First-principles data

| Formula | Symmetry | Theory | Calculated VBM–CBM gap [eV] |
|---|---|---|---|
| Hg3SnS4 | Cmmm | DFT-HSE06 | 0.0 |